{"compound": "hexagonal AlN", "space_group": "P6₃mc, hexagonal", "system": "hexagonal wurtzite, tensile loading parallel to [101̄0], cell otherwise free to deform", "method": "DFT-PBEsol", "true tensile stress (at 1% tensile strain) [GPa]": 3.16, "true tensile stress (at 2.5% tensile strain) [GPa]": 7.88, "true tensile stress (at 5% tensile strain) [GPa]": 15.6, "true tensile stress (at 7.5% tensile strain) [GPa]": 22.7, "true tensile stress (at 10% tensile strain) [GPa]": 29.2, "true tensile stress (at 12.5% tensile strain) [GPa]": 34.8}
{"compound": "Si", "space_group": "Fd3̄m, cubic", "system": "ordered alloy with tin at a site fraction x = 1/32 on the silicon sublattice, Si₃₁Sn (I4̄3m), uncharged cell, stretched in the [111] direction with all other strains free to relax", "method": "DFT-r2SCAN", "true tensile stress (at 1% tensile strain) [GPa]": 1.86, "true tensile stress (at 2.5% tensile strain) [GPa]": 4.55, "true tensile stress (at 5% tensile strain) [GPa]": 8.75, "true tensile stress (at 7.5% tensile strain) [GPa]": 12.5, "true tensile stress (at 10% tensile strain) [GPa]": 15.7, "true tensile stress (at 12.5% tensile strain) [GPa]": 18.2}